[r2SCAN+rVV10] hydroxylated wurtzite ZnO(10-10) with 3.0 terminal OH, 3.0 bridging OH and 3.0 H2O per nm², reaction O-H* + InMe3 → O-InMe2* + CH4 (first ligand exchange), surface supercell of 1.34 nm²: ΔZPE of the transition state relative to the separated reactants = -0.06 eV, difference in zero-point energy between the separated products and the separated reactants (products minus reactants) = 0.02 eV
[r2SCAN+rVV10] BSG oxide with a 4:15 B-to-Si atomic ratio (simulation cell Si30B8O72), reaction B-O + H2 → B-H + H-O of one molecule with one B-O bond, one scissile bond (1.37 Å, chosen for a low TS), attacked B center bound to 3 O, leaving-group O to 1 B and 1 Si at 125° to the scissile bond (remark: the glass is a bond-switching model; the attacked bond doesn't fully break): ZPE(TS) − ZPE(free gas) − ZPE(empty glass) = 0.13 eV, ZPE correction to the reaction energy (from the gas-phase molecule and pristine glass) = 0.27 eV
[r2SCAN+rVV10] borophosphosilicate glass with three B and two P to 14 Si (modelled as Si28B6P4O75), reaction B-O + H2S → B-SH + H-O of one molecule with one B-O bond, at one 1.37 Å bond picked for a low transition state, with the attacked B bonded to 3 O, and the leaving O to 1 B and 1 Si at an angle of 118° to the bond (remark: the glass is a bond-switching model; the attacked bond doesn't fully break; a higher saddle may lie on the way): ZPE(TS) − ZPE(free gas) − ZPE(empty glass) = 0.01 eV
[r2SCAN+rVV10] (101) surface of α-cristobalite SiO2 with a single-silanol density of 4.9 nm⁻², etch step (*NH)2(*O)SiF + HF(g) + NH3(g) → (*NH)2SiF2 + *OH + NH3(g) (HF breaking the Si-O back bond, with NH3 as the proton's relay; NH in place of two of the site's O neighbours), in-plane cell area of 1.63 nm² (remark: the saddle covers only a later part of the step): ZPE(TS) − ZPE(separated reactants) = 0.25 eV